DFT results

crystal & space group & case & method & remark & result \\
\hline
silicon carbide & P63mc, #186 & aluminum interstitial at the 90-degree Si-core basal-plane Shockley partial, 4H polytype, Burgers vector 1/3⟨1-100⟩, line along ⟨11-20⟩, glide plane (0001), core structure: glide set, with the double-period reconstruction, one defect per 12.3 Å of line & dielectric-dependent r2SCAN hybrid on r2SCAN geometries & the same calculation in r2SCAN missed its lab check in Si & binding energy to the dislocation (positive if they attract, Fermi level at mid-gap, charge +1 at the core and +3 in the bulk) 1.95 eV \\
bare Ru(0001) & - & (cyclopentadienyl)tris(dimethylamido)hafnium adsorbed on a full inhibitor layer of N,N-dimethylaniline (bound by PhNMe2 → C8H10N* + ½ H2; 1.9 per nm²), 1.57 nm² cell & r2SCAN+rVV10 & not checked against measurements & molecular adsorption energy (negative if bound) -0.87 eV \\
amorphous SiO2 with a surface F density of 4.1 nm⁻² & - & reaction F* + RuO4 → RuO4F* (bound by one of its O in the place of that F), 1.45 nm² of surface per supercell & HSE06-D3(BJ)//r2SCAN+rVV10 & not checked against measurements; one patch of a glass that a learned potential made; the product is barely a minimum; the slab has a lower form & reaction energy (from the separated reactants to the adsorbed products) 1.12 eV \\
Ni(CH3CH(CH3)NCHCNCH(CH3)CH3)(iPr-dad) adsorbed on Si-terminated NiSi2(111) & - & iPr-dad: 1,4-diisopropyl-1,4-diazabutadiene & rev-vdW-DF2 & this method missed its lab check & formation energy (against Ni(s), CH4(g), NH3(g) and H2(g)) 12.63 eV \\
gas-phase dissociation ZrCl2(NEt2)⁺ (rearranged) → ZrCl(NEt2)⁺ (rearranged) + Cl & - & - & ωB97M-V//ωB97X-D3(BJ) & not checked against measurements & dissociation energy at 0 K 4.68 eV \\
HF adsorbed on bare anatase TiO2(001) & - & coverage 0.78 per nm², reacted: split into F (on Ti) and H (on O), 1 F-H bond opened & HSE06-D3//r2SCAN+rVV10 & not checked against measurements; the real surface's reconstruction is left out & reactive adsorption energy from the gas (negative if exothermic) -2.69 eV \\
dissociative electron attachment to gas-phase Ni(CO)2(PH3) producing Ni(CO)2⁻ and PH3 & - & - & r2SCAN-D4//ωB97X-D3(BJ) & not checked against measurements; the double hybrid and the other functionals disagree & thermochemical threshold energy at 0 K 0.55 eV \\
Be-doped rock-salt MgO (5 Be replacing Mg in 16 formula units) & - & zero-stress geometry in P1, lowest-energy atomic arrangement found, axes chosen so that apc ≤ bpc ≤ cpc & r2SCAN+rVV10 & not checked against measurements; the rock-salt cell is probably only metastable & lattice constant a 4.132 Å; lattice constant b 4.135 Å; lattice constant c 4.182 Å; volume per formula unit 17.83 Å³; largest deviation of a cell angle from 90° 2.3 degrees \\